Computed values

Compound & Symmetry & Method & Result \\
\hline
H$_{2}$PbCr$_{2}$As$_{2}$O$_{10}$ & C2/m & PET-OMat-S (machine-learned potential) & bulk modulus K 83 GPa \\
ZrRu$_{2}$N$_{3}$ & I4/mmm & GGA-PBEsol & computed band gap E$_{g}$ 0.00 eV \\